Task: estimate the GGA-PBEsol result for Ti3CoSi8 (Pm-3m).
Answer: density ρ 3.671 g cm⁻³, average nearest-neighbor distance 2.320 Å, unit-cell edge length a 5.782 Å and ⟨d⟩ from the Ti site to its 8 NNs 2.610 Å